[PBEsol at r2SCAN's lattice] AlN, B substituting for Al next to C substituting for N, charge +2, Cs symmetry, local vibrational mode: the 2nd highest of 2: ω_harm = 1015 1/cm
[GGA-PBEsol] otherwise H-covered Si(110), band of the Si-H stretch of SiH bonded to three Si (one mode per cell) beside the reacting site before the step SiH3CH3(g) → SiH2CH3* + H* (at two bonded surface atoms (bare Si and bare Si)), 1.3 nm² cell: harmonic vibrational wavenumber ν̃ = 2091 1/cm
[r2SCAN+rVV10] hydroxylated (0001) surface of α-Al2O3 at a bridging OH coverage of 15.3 nm⁻², loss peak (mostly the antisymmetric deformation of CH3 bonded to N) in the infrared difference spectrum (after less before, reacting groups only, field normal to the surface, 20 cm-1 line width) of the step O-H* + O-SiMe2(NMe2)* → (O)2SiMe2* + HNMe2 (earlier: SiMe2(NMe2)2 binds at O-H and loses NMe2 as HNMe2), 1.4 nm² supercell (remark: such values missed their lab check in r2SCAN+rVV10; the product may have lower forms): harmonic vibrational wavenumber ν̃ = 1504 1/cm
[r2SCAN+rVV10] hydroxylated (101) face of α-cristobalite SiO2 with 4.9 OH nm⁻² present as single silanols, band of the scissor of CH2 bonded to two C (mixed with the bend of CH bonded to two C and Ir; C-C stretch of CH bonded to two C and Ir; 3 modes per cell) at the reacting site after the step O-H* + Ir(MeCp)(chd) → O-Ir(chd)* + MeCpH (chd = 1,3-cyclohexadiene), 1.6 nm² supercell (remark: such values missed their lab check in r2SCAN+rVV10; the product may have lower forms): ω_harm (intensity-weighted mean) = 1464 1/cm, harmonic vibrational frequency upon H-to-D isotopic substitution = 1159 1/cm
[GGA-PBEsol] amorphous HfO2 with 6.7 OH per nm², band of the bend of OH bonded to two Hf (the 2nd highest in wavenumber of 4 such; one mode per cell) at the reacting site before the step O-H* + HfCl4 → O-HfCl3* + HCl, 1.2 nm² cell (remark: such values missed their lab check in r2SCAN+rVV10; one small patch, and a learned potential made the glass): harmonic vibrational wavenumber ν̃ = 726 1/cm
[rev-vdW-DF2] (0001) face of beta-Si3N4 carrying 6.0 NH2 sites and 6.0 NH sites per nm², band of the Si-N stretch of NH2 bonded to Si (one mode per cell) at the reacting site after the step N-H* + SiMe3Cl → N-SiMe2Cl* + CH4, 1.5 nm² supercell (remark: such values missed their lab check in r2SCAN+rVV10; the product may have lower forms): harmonic vibrational wavenumber ν̃ = 824 1/cm
[rev-vdW-DF2] Ir(111) with fcc-site O at one-quarter-monolayer coverage in a (2×2) arrangement, band of the skeletal bend at CH bonded to two C and Pt (mixed with the skeletal bend at C bonded to three C and Pt; one mode per cell) at the reacting site after the step Pt(MeCp)Me3 → C9H15Pt* + H* (Pt(MeCp)Me3 dissociates at a C-H bond of the ring's methyl), 1.0 nm² supercell (remark: such values missed their lab check in r2SCAN+rVV10; the product may have lower forms): harmonic vibrational wavenumber ν̃ = 510 1/cm
[RPBE] Ge, substitutional Bi atom next to a H interstitial defect, at the measured lattice, charge 0, C3v symmetry, local vibrational mode: the highest of 2, mainly a stretch of Ge-H (remark: the cell may be too small): harmonic wavenumber for a supercell of 64 lattice sites with single-k-point sampling = 1713 1/cm
[HSE06 at r2SCAN's lattice] cubic Y2O3 [Ia-3], H interstitial defect next to the O self-interstitial, charge +1, C1 symmetry, local vibrational mode: the highest of 4, mainly a stretch of O-H (remark: the structure may be metastable in r2SCAN; rough, as the stretch pulls hard on its neighbours): ω_harm = 3413 1/cm
[GGA-PBEsol] bare molybdenum (110) substrate, band of the rock of CH3 bonded to C (mixed with the C-C stretch of CH3 bonded to C; wag of CH2 bonded to C and three Mo; the 3rd highest in wavenumber of 5 such; one mode per cell) at the reacting site after the step ZnEt2 → ZnEt* + Et*, 1.1 nm² supercell (remark: such values missed their lab check in r2SCAN+rVV10; the product may have lower forms): harmonic vibrational wavenumber ν̃ = 1022 1/cm
[rev-vdW-DF2] clean Si0.75Ge0.25(001)-2×1 slab, band of the Si-H stretch of SiH bonded to three Si (one mode per cell) at the reacting site after the step AsH3(g) → AsH2* + H* (at the two atoms of one dimer (bare Si and bare Si)), 2.4 nm² supercell (remark: the product may have lower forms): harmonic vibrational wavenumber ν̃ = 2083 1/cm
[r2SCAN+rVV10] bare aluminum (111) substrate, band of the antisymmetric C-H stretch of CH2 bonded to C and Ru (2 modes per cell) at the reacting site after the step Ru(dmbd)(CO)3 → Ru(dmbd)(CO)2* + CO* (dmbd = 2,3-dimethylbutadiene), 1.1 nm² supercell (remark: such values missed their lab check in r2SCAN+rVV10; the product may have lower forms): ω_harm (intensity-weighted mean) = 3165 1/cm, anharmonicity-corrected wavenumber (Morse model) = 3031 1/cm, harmonic vibrational frequency upon H-to-D isotopic substitution = 2354 1/cm
[r2SCAN+rVV10] bare ruthenium (0001) substrate, band of the C-H stretch of CH3 bonded to three Ru (one mode per cell) at the reacting site after the step AlMe2(OiPr) → AlMe(OiPr)* + Me*, 1.0 nm² supercell (remark: such values missed their lab check in r2SCAN+rVV10; the product may have lower forms): harmonic vibrational wavenumber ν̃ = 2836 1/cm, anharmonicity-corrected wavenumber (Morse model) = 2693 1/cm, harmonic vibrational frequency upon H-to-D isotopic substitution = 2086 1/cm
[RPBE at r2SCAN's lattice] InP, Mg substituting for In next to antisite P on the In sublattice, charge -1, C1 symmetry, local vibrational mode: the highest of 14 found about its light atoms (remark: further local modes may be missing): harmonic wavenumber for a supercell of 64 lattice sites with single-k-point sampling = 414 1/cm
[HSE06 at r2SCAN's lattice] GaN, Sc substituting for Ga next to the N self-interstitial, charge -1, C1 symmetry, local vibrational mode: the highest of 5, an asymmetric N-N-Ga stretch (remark: the structure may be metastable in r2SCAN): ω_harm = 1146 1/cm
[r²SCAN] GaP, Si substituting for Ga next to Si substituting for Ga, charge +1, C2v symmetry, local vibrational mode: the 6th highest of 6, mostly of atoms other than the defect's Si and Si, in a phonon gap (remark: its lab check passed, but had no case like this; a nearby empty level may soften the modes too much): ω_harm = 306 1/cm, harmonic vibrational frequency ω after ²⁸Si-to-³⁰Si isotopic substitution of the defect's two Si atoms = 305 1/cm